Calculated properties

DFT (r2SCAN) gives Cs4PaO2(CO3)3 in C2/c an average QTAIM charge of Cs of 0.90 e, an average QTAIM charge of Pa of 2.99 e, an average QTAIM charge of C of 2.33 e and an average QTAIM charge of O of -1.24 e.